unsupported 2-cation-layer (111) slab cleaved from ferroelectric o-HfO₂ (Pca21), polar along c, 4 O removed from each face per 45 Å² cell and 2 F added per O removed, polarity labels refer to the as-cut slab by r²SCAN+rVV10 (remark: not checked against measurements) => E_rel of the parent crystal (reference: bulk monoclinic P21/c) 44.8 meV per cation
slab model of the tetragonal Hf₀.₅Zr₀.₅O₂ (110) surface (P42/nmc, free-standing, 12 cation layers), indices defined for lattice constants 3.6, 3.6, 5.2 Å, hafnium and zirconium occupying alternate planes, nothing adsorbed by r²SCAN on r²SCAN+rVV10 geometries (remark: not checked against measurements) => E_rel of the parent crystal (reference: bulk monoclinic P21/c) 114.1 meV per cation
a free-standing (001) film of 4 cation layers cut from tetragonal (P42/nmc) ZrO2, indexed on a 3.6 × 3.6 × 5.2 Å cell, in-plane lattice relaxed, with areas as cut, bare by r²SCAN on r²SCAN+rVV10 geometries (remark: not checked against measurements) => E_rel of the parent crystal (reference: bulk monoclinic P21/c) 79.8 meV per cation